Computed values

tetragonal Zr4CoGa (P4/mcc, tetragonal), neutral Co vacancy, 24-atom cell, μi = μi(pure element) by DFT-PBEsol -> ΔEf 2.03 eV
orthorhombic barium gallate (BaGa2O4) (Ama2, orthorhombic), neutral Ga vacancy, 42-atom cell, μi = μi(pure element) by DFT-r2SCAN -> ΔEf 8.64 eV
PdZn2F6 (P-31m), neutral Xe interstitial, 27-atom cell, from the pure elements by r²SCAN+SOC (remark: doubtful: it includes the strain energy of another functional's geometry) -> ΔEf 2.62 eV
tetragonal V4Cr3Ga (P4/mmm, tetragonal), neutral Cr-on-Ga antisite, 32-atom cell, μi = μi(pure element) by TM (remark: doubtful: it includes the strain energy of another functional's geometry) -> ΔEf 0.60 eV
orthorhombic Sc3Cu2Ga9 (Immm, orthorhombic), neutral Cu self-interstitial, 42-atom cell, μi = μi(pure element) by DFT-PBEsol -> ΔEf 1.23 eV
Cs4RbCuSb2 (R-3m), neutral Sb vacancy, 32-atom cell, from the pure elements by DFT-HSE06 (remark: doubtful: it includes the strain energy of another functional's geometry) -> ΔEf 3.37 eV
La2SeSTe4, neutral Se vacancy in a sheet, 32-atom cell, μi = μi(pure element) by DFT-r2SCAN (remark: doubtful) -> ΔEf 4.14 eV
orthorhombic Ta2MoN3 (Pmc21, orthorhombic), neutral N vacancy (next to 4 Mo and 1 Ta), 24-atom cell, μi = μi(pure element) by DFT-PBEsol -> ΔEf 0.79 eV